{"formula": "TaAlCo3Cu", "sg": "R3m, rhombohedral", "xc": "DFT-PBEsol", "formation energy [eV/atom]": -0.17}
{"formula": "BaSrAgP", "sg": "F-43m, cubic", "xc": "DFT-HSE06", "calculated band gap [eV]": 0.52}
{"formula": "cubic perovskite potassium manganese chloride", "case": "(111)-plane biaxial strain: -3%, cell clamped out of plane", "xc": "G0W0+BSE", "binding energy of the lowest direct exciton [eV]": 1.111, "energy of the lowest bright exciton [eV]": 5.877, "refractive index at 589 nm with excitons": 1.723}
{"formula": "TiNb5Ga2C2", "sg": "Amm2, orthorhombic", "case": "at the lattice parameters of Zr5TiGa2C2", "xc": "DFT-r2SCAN", "mean distance to the nearest neighbour [Å]": 2.358, "mean distance from the Nb site to its 2 nearest neighbours [Å]": 2.239}